First-principles data

DFT (r2SCAN) predicts that a Zn atom (bonded to 4 O at 1.90 to 2.03 Å) in amorphous InZnO_x (In/Zn = 1/3) (defect-free, quenched sample 6) (remark: such values missed their lab check; a learned potential made the glass) has a C_Q(⁶⁷Zn) of 26.1 MHz and an electric field gradient asymmetry parameter of 0.28.
HSE06 on r2SCAN geometries gives a Zn atom (with a share of the trapped electrons; neighbours O at 1.88 and 1.95 Å; nearest metal Zn at 2.44 Å; 2.88 Å from the defect) at an O vacancy holding one H (charge -1; as H on metal; the missing O was bonded to 4 Zn; nearest metals Zn at 1.8 Å, Zn at 1.8 Å, Zn at 2.0 Å, Zn at 2.1 Å and Zn at 2.9 Å) in amorphous InZnO_x (In/Zn = 1/2) (remark: such values missed their lab check; a learned potential made the glass; it may ionize in a larger cell; metals trap two of the electrons, and in HSE06 such forms are almost never as stable as charge +1) a C_Q(⁶⁷Zn) of 47.4 MHz and an electric field gradient asymmetry parameter of 0.54.
LAK on r2SCAN geometries gives a Zn atom (bonded to 5 O; 3.73 Å from the defect) at an O vacancy (charge 0; the missing O was bonded to 2 In, 1 Ga and 1 Zn; nearest metals Ga at 1.5 Å, In at 2.1 Å, In at 2.6 Å, Zn at 2.9 Å and Zn at 3.0 Å) in amorphous multicomponent oxide with In, Ga and Zn cations in a mole ratio of 3:2:1 (remark: such values missed their lab check; a learned potential made the glass) a C_Q(⁶⁷Zn) of 10.9 MHz.
LAK on r2SCAN geometries gives a Zn atom (bonded to 4 O; 3.19 Å from the defect) at interstitial H (charge +1; as a hydroxyl; nearest metals Zn at 2.4 Å, Zn at 2.5 Å, Zn at 2.5 Å, Zn at 2.6 Å and Zn at 2.8 Å) in amorphous GaZnO_x (Ga/Zn = 1/5) (remark: such values missed their lab check; a learned potential made the glass; includes a lasting rearrangement of the glass) a C_Q(⁶⁷Zn) of 22.6 MHz.
DFT (r2SCAN) predicts that a Zn atom (bonded to 4 O; 2.61 Å from the defect) at interstitial H (charge +1; as a hydroxyl; nearest metals Zn at 2.4 Å, Zn at 2.4 Å, Zn at 2.5 Å, Ga at 2.6 Å and Zn at 2.6 Å) in amorphous multicomponent oxide with In, Ga and Zn cations in a mole ratio of 1:3:6 (remark: such values missed their lab check; a learned potential made the glass; the sign means little, as η is near 1) has a C_Q(⁶⁷Zn) of 21.7 MHz and an electric field gradient asymmetry parameter of 0.92.
DFT (r2SCAN) gives a Zn atom (bonded to 4 O at 1.91 to 2.22 Å) in amorphous GaZnO_x (Ga/Zn = 1/1) (defect-free, quenched sample 8) (remark: such values missed their lab check; a learned potential made the glass) a C_Q(⁶⁷Zn) of 25.9 MHz and an electric field gradient asymmetry parameter of 0.69.
LAK on r2SCAN geometries gives a Zn atom (bonded to 4 O; 3.59 Å from the defect) at interstitial H (charge -1; as a hydroxyl; nearest metals Zn at 2.5 Å, Zn at 2.5 Å, Zn at 2.5 Å, Zn at 2.6 Å and Zn at 3.1 Å) in amorphous InZnO_x (In/Zn = 1/5) (remark: such values missed their lab check; a learned potential made the glass; it may ionize in a larger cell; metals trap two of the electrons, and in HSE06 such forms are almost never as stable as charge +1) a C_Q(⁶⁷Zn) of -17.0 MHz.
DFT (r2SCAN) gives a Zn atom (bonded to 4 O; 2.83 Å from the defect) at an O vacancy holding one H (charge +1; as H on metal; the missing O was bonded to 2 In and 2 Zn; nearest metals Zn at 1.7 Å, In at 2.0 Å, In at 2.6 Å, Zn at 2.8 Å and Zn at 3.0 Å) in amorphous In-Ga-Zn oxide (In:Ga:Zn = 5:1:6) (remark: such values missed their lab check; a learned potential made the glass) a C_Q(⁶⁷Zn) of 43.5 MHz and an electric field gradient asymmetry parameter of 0.39.
DFT (r2SCAN) predicts that a Zn atom (bonded to 4 O at 1.90 to 2.06 Å) in amorphous Ga-Zn oxide (Ga:Zn = 2:1) (defect-free, quenched sample 3) (remark: such values missed their lab check; a learned potential made the glass; the sign means little, as η is near 1) has a C_Q(⁶⁷Zn) of 19.3 MHz and an electric field gradient asymmetry parameter of 0.96.
LAK on r2SCAN geometries predicts that a Zn atom (bonded to 5 O; 3.30 Å from the defect) at an O vacancy (charge +2; the missing O was bonded to 2 In and 1 Zn; nearest metals In at 2.3 Å, In at 2.5 Å, Zn at 2.8 Å, Ga at 2.9 Å and Ga at 3.0 Å) in amorphous multicomponent oxide with In, Ga and Zn cations in a mole ratio of 2:1:3 (remark: such values missed their lab check; a learned potential made the glass) has a C_Q(⁶⁷Zn) of 36.0 MHz.
LAK on r2SCAN geometries predicts that a Zn atom (bonded to 3 O; to 4 O without the defect; 2.20 Å from the defect) at an O vacancy (charge 0; the missing O was bonded to 1 Ga and 2 Zn; nearest metals Zn at 1.3 Å, Ga at 1.6 Å, Zn at 2.2 Å, Zn at 3.4 Å and Ga at 3.4 Å) in amorphous GaZnO_x (Ga/Zn = 1/2) (remark: such values missed their lab check; a learned potential made the glass) has a C_Q(⁶⁷Zn) of 46.0 MHz.
DFT (r2SCAN) gives a Zn atom (bonded to 3 O; 3.97 Å from the defect) at an O vacancy with one H 4.0 Å away (charge +1; as H on metal; the missing O was bonded to 1 In and 2 Zn; the metals nearest to the vacant site are Zn at 1.8 Å, In at 2.2 Å, Zn at 2.3 Å, In at 2.8 Å and Ga at 3.1 Å) in amorphous InGaZnO4 (cooled at 270 K/ps) (remark: such values missed their lab check; a learned potential made the glass; includes a lasting rearrangement of the glass) a C_Q(⁶⁷Zn) of 38.2 MHz and an electric field gradient asymmetry parameter of 0.58.